interstitial Ru in amorphous Y2O3, ground-state site in each structural model, averaged over models by DD-PBE0 on r²SCAN geometries (remark: not checked against measurements; a learned potential made the glass) -> transition level (3+/4+) above Ev 1.88 eV, triple donor level (2+/3+) above Ev 2.62 eV, double donor level (+/2+) above Ev 3.78 eV, donor level (0/+) above Ev 3.88 eV
HCOOH(ads) → HCO(ads) + OH(ads) on EtCp-precovered Rh(211) (1.7 (EtCp) per nm²), periodic surface cell of 1.78 square nanometres by RPBE//rev-vdW-DF2 (remark: the clean surface's cell may differ in width) -> change in transition-state energy from the clean surface, with both energies relative to the gas 0.00 eV
surface-fluorinated bixbyite In2O3(111) (F coverage: 3.4 atoms/nm²), ligand transfer F* + AlCl(CH3)2 → CH3* + AlFCl(CH3), which hands CH3 to a top In atom (originally bonded to 3 O and 3 F; already with 2 CH3 in place of as many F; already 2.7 Å from its original site), in-plane supercell area: 1.78 nm2 by ωB97M-V//r²SCAN+rVV10 (remark: not checked against measurements; the reagent may bind far more strongly at the surface's O) -> initial-state adsorption energy E_ads (negative values indicate binding) -2.53 eV
Zr(N(CH3)2)Cp adsorbed on Al-terminated D023-ZrAl3(110) by rev-vdW-DF2 (remark: this method missed its lab check) -> formation energy taking Zr(s), CH4(g), NH3(g) and H2(g) as the reference states 4.08 eV
Si vacancy with added 3 H near the interface of Si4O5N2 on Si(001), in the silicon, 3.4 Å away from interface 1 by DFT-r2SCAN (remark: one site in one model; a nearby site is lower; a lower state of another sort isn't counted; a broken-symmetry spin state; not checked against measurements) -> binding energy of 3 H relative to free atoms (positive = bound), in charge state 0 before and after 9.58 eV, energy released on binding 3 free H atoms, EF = E_VBM of Si 9.58 eV, Eb(3 H), free-atom reference, positive if bound, EF = E_VBM + Eg/2 of Si 9.58 eV
OH-covered monoclinic HfO2(-111) (2.3 terminal OH nm⁻², 2.3 bridging OH nm⁻²), band of the symmetric C-H stretch of CH3 bonded to C (one mode per cell) at the reacting site after the step O-H* + Ru(EtCp)(dmpd) → O-Ru(EtCp)* + Hdmpd (dmpd = 2,4-dimethylpentadienyl), slab model with a cell area of 1.3 nm² by rev-vdW-DF2 (remark: not checked against measurements; the product may have lower forms) -> surface-normal component of the infrared intensity per cell 0.1 km/mol
outward Cl diffusion step at the Ti5Si3(0001) surface terminated by Si and Ti, absorbed Cl (up to 2.15 Å deep) to adsorbed, each in its lowest-energy site, 2.1 atoms/nm² by rev-vdW-DF2 (remark: not checked against measurements; run without spin, though it may be magnetic) -> overall classical barrier height (ZPE excluded) 1.84 eV, ΔZPE‡ -0.01 eV, kinetic prefactor (300 °C) 4.7e+12 s⁻¹
non-crystalline Ga-Zn oxide of metal composition Ga:Zn = 1:1, Ga atom (bonded to 4 O; 3.27 Å from the defect) at interstitial H (charge -1; as H on metal; nearest metals Zn at 1.7 Å, Zn at 1.7 Å, Zn at 3.2 Å, Ga at 3.3 Å and Ga at 3.3 Å) by DFT-r2SCAN (remark: such values missed their lab check; a learned potential made the glass; usually not the lowest form at this charge) -> NQCC C_Q for Ga-71 16.1 MHz, quadrupolar asymmetry parameter ηQ 0.06
monoclinic ZrO2 (P21/c), Ge on Zr's site next to Ta on Zr's site, charge 0, spin 1/2, about C1 symmetry, nucleus: Zr with 7 O at 2.05 to 2.28 Å, 3.65 Å from the atom with the most spin by DD-PBE0 on HSE06 geometries (remark: not checked against measurements; this charge is never the stable one) -> CQ(⁹¹Zr) -20.3 MHz
amorphous indium gallium zinc oxide with an atomic ratio of In:Ga:Zn = 2:1:2, Zn atom (bonded to 4 O; 2.56 Å from the defect) at interstitial H (charge +1; as a hydroxyl; nearest metals Zn at 2.5 Å, Zn at 2.6 Å, In at 2.8 Å, In at 2.8 Å and In at 3.2 Å) by DFT-r2SCAN (remark: not checked against measurements; a learned potential made the glass; includes a lasting rearrangement of the glass; without the cell's charged background, about 0.2 eV higher per unit of positive charge; with the core hole its sign may differ) -> Zn 1s binding energy shift without final-state effects, relative to the Zn average in the defect-free film 0.16 eV, Zn 1s binding energy shift in the initial-state approximation, relative to the same atom without the defect 0.31 eV
hexagonal Ti3SiC2 (P63/mmc, #194), vacancy-mediated Mn diffusion, replacing silicon, with a silicon-site vacancy as its partner by DFT-r2SCAN (remark: this method missed its lab check; diffusion in real samples may be far faster) -> Ea for diffusion, equilibrium cv, vs. bulk Si 2.83 eV
Ru(0001), with a quarter layer of O in hcp hollows (2×2), band of the symmetric Ru-C stretch of CH bonded to two C and Ru (one mode per cell) at the reacting site after the step RuCp2 → Ru(C5H5)* + C5H5*, slab model with a cell area of 1.0 nm² by DFT-PBEsol (remark: the product may have lower forms) -> average bond length for the stretching mode 2.172 Å
α-GaN, As atom occupying a N lattice site paired with a B atom occupying a Ga lattice site, charge +1, spin 1/2, about Cs symmetry, nucleus: N with 1 B at 1.57 Å and 3 Ga at 2.01 to 2.06 Å, 2.87 Å from the atom with the most spin, mean of 3 alike by DD-PBE0 on HSE06 geometries -> isotropic part of the nitrogen-14 hyperfine tensor 10.9 MHz, ¹⁴N anisotropic hyperfine constant b (A∥ = a + 2b) 4.58 MHz, CQ(¹⁴N) -0.94 MHz, local spin population from Voronoi analysis 0.088 electrons
Al3Ni (Pnma), off-center C on Al's site, the 8d Al site by RPBE (remark: not checked against measurements) -> formation energy relative to the most stable C site in the extreme Al-rich limit, where a native defect has zero formation energy 1.79 eV, formation energy relative to the most stable C site in the extreme Ni-rich limit, where a native defect has zero formation energy 0.79 eV, E_f − E_f,min for C sites at mid-range chemical potentials 1.08 eV
CHCCHCC(ads) → CHCC(ads) + CHC(ads) on IrAl(110) (Al/Ir termination, Al precoverage 15.6 nm⁻²), periodic surface cell of 1.02 square nanometres by harmonic transition-state theory on r²SCAN+rVV10//rev-vdW-DF2 (remark: the same calculation in rev-vdW-DF2 missed its lab check on clean surfaces' barriers; the surface itself rearranges; the barrier may be too high, as the path starts above the reactants' lowest state) -> log10 of the forward rate constant in s⁻¹ at 200 °C -5.7, log10 of the forward rate constant in s⁻¹ at 300 °C -2.3, log10 of the forward rate constant in s⁻¹ at 400 °C 0.1
cubic ordered In0.25Al0.75As (P-43m, #215), Fe atom occupying an Al lattice site, ordered alloy, at the chemical-potential limit that minimizes the defect formation energy, μ_Fe = -0.04 eV and μ_Al = -1.07 eV referenced to the elements by r²SCAN with HSE06 band edges (remark: the defect may not keep this charge in a larger cell; not checked against measurements) -> defect formation energy at the valence band maximum (q = +2) 1.53 eV